Calculated properties

Calculations on monoclinic NbBaP2O8 (C2/m) ([100] axis strained by +2.25%, remaining dimensions unchanged) with DFT (LDA) (remark: doubtful: a missing or small moment may come from starting with too little spin, or none) yield a computed bandgap energy of 0.00 eV. Calculations on Ba2Ag (I4/mcm) with PET-OMat-S (machine-learned potential) yield a bulk modulus K of 13 GPa. With EAM (force field), we obtain for tetragonal Al2CuMo5 (P-4m2) a c44 of 62.57 GPa, a ν_VRH of 0.314, a longitudinal wave velocity of the polycrystalline aggregate of 6.160 km/s, an isotropic aggregate VS of 3.210 km/s and a Debye temperature ΘD from the average sound velocity of 421.9 K. Calculations on LiK3S2 (P-4m2) with AM05 yield a computed bandgap energy of 2.49 eV. Calculations on orthorhombic Pd2MgCaO6 (Amm2) with DFT (PBEsol) yield an atomic volume of 10.5 A^3/atom. With DFT (r2SCAN), we obtain for tetragonal scheelite VBiO4 a computed Eg (direct) of 2.368 eV. Calculations on rhombohedral YNaK2I6 (R3) with DFT (PBEsol) yield a lowest zone-centre optic mode frequency (negative when imaginary) of 27.19 cm-1, a mean high-frequency relative permittivity of 3.544, a zero-frequency electronic refractive index (directional average) of 1.883 and a double refraction (ne − no) of 0.013. With DFT (PBEsol), we obtain for NaBaAgVSe4 (I-4) an atomic volume of 26.4 A^3/atom. With DFT (PBEsol), we obtain for tetragonal Sn4AuIr (P4/mmm) a product of resistivity and electron mean free path along the c direction of 13.41 10⁻¹⁶ Ω m². Calculations on zinc-blende GaSb (F-43m) (+2.4% biaxial strain in the (111) plane) with DFT (LDA) yield an atomic volume of 29.2 A^3/atom. Calculations on cubic Sn2Ir (Fm-3m) with GW (G0W0 from PBEsol) yield a computed bandgap energy of 0.00 eV. Experiment gives Sn2Ir (Fm-3m) a band gap of 0 eV (a metal, no gap). Calculations on CaGa2SiP3N (Cm) with r2SCAN+D4 (remark: doubtful) yield a mean high-frequency relative permittivity of 9.526 and a zero-frequency electronic refractive index (directional average) of 3.086.